Computed values

tetragonal YOCl (P4/nmm) by r2SCAN+rVV10 -> hole self-trapping energy 0.56 eV, depth of the self-trapped hole's level 1.48 eV
Na2CdSiO4 (Pc) by r2SCAN -> hole self-trapping energy 0.66 eV, depth of the self-trapped hole's level 1.77 eV
LiSnBr3 (R3c) by r2SCAN+rVV10 -> hole self-trapping energy 0.57 eV, depth of the self-trapped hole's level 1.47 eV
Cl4MgNa2 (#55) by r2SCAN -> hole self-trapping energy 1.01 eV, depth of the self-trapped hole's level 2.95 eV